Simulation summary

1. Cu3O2(O2) (space group P-1, #2), (011) facet: r2SCAN+U+rVV10 work function 6.0 eV
2. PtTl2 (space group I4/mcm), (100) surface: r2SCAN+rVV10 work function 3.8 eV
3. Zr3N2Se2 (space group R-3m, #166), (0001) facet: r2SCAN work function 5.4 eV
4. La2Pd6B (space group R-3m, #166), (21-31) facet: r2SCAN work function 3.9 eV
5. WPt2 (space group Cmcm, #63), (100) facet: r2SCAN work function 5.5 eV
6. Lu4ZrN4 (space group C2/m, #12), (31-2) facet: r2SCAN work function 2.4 eV
7. NiPt5GaAl (space group P4/mmm), (112) surface: r2SCAN work function 5.0 eV
8. Sc3WRu4 (space group R-3m, #166), (11-23) facet: r2SCAN work function 3.6 eV